PBEsol gives the (010) facet of monoclinic K2AgAuS2 (No. 12) (12.6 Å film) an E_vac − E_VBM of 4.67 eV.

HSE12s predicts that the (001) surface of Sn2GeSi (P21/m) (7.0 Å film, hydrogen-capped) has an E_vac − E_VBM of 4.99 eV.

PBEsol+D3 gives the (010) surface of SrTeO4 (P2/c) (6.0 Å film) an E_vac − E_VBM of 5.38 eV.

MS1 gives a sheet of monoclinic WMoS2Se2 (No. 10) (1 layer) (remark: doubtful) an E_vac − E_VBM of 5.98 eV.

r²SCAN gives the (11-20) facet of trigonal CsK2At3 (No. 164) (10.4 Å film) an E_vac − E_VBM of 5.29 eV.

MS1 gives a sheet of monoclinic ZrPtSSe3 (No. 6) (1 layer) (remark: doubtful) an E_vac − E_VBM of 5.56 eV.

r²SCAN predicts that the (001) facet of monoclinic K2TeBr4I2 (No. 12) (19.3 Å film) has an E_vac − E_VBM of 6.14 eV.

r2SCAN+D3(BJ) predicts that a sheet of ThSe2Cl2 (C2/m) (2 layers) has an E_vac − E_VBM of 6.08 eV.

HSE06 predicts that a sheet of AuPS2 (remark: doubtful) has an E_vac − E_VBM of 5.39 eV.

PBEsol predicts that the (100) facet of tetragonal Mg3ZnO4 (No. 129) (7.5 Å film) has an E_vac − E_VBM of 4.36 eV.

r2SCAN+rVV10 predicts that the (100) facet of orthorhombic Ac4CoCl5 (No. 71) (8.0 Å film) has an E_vac − E_VBM of 2.75 eV.

r²SCAN gives the (001) facet of monoclinic KTcO3 (No. 11) (13.0 Å film) an E_vac − E_VBM of 3.76 eV.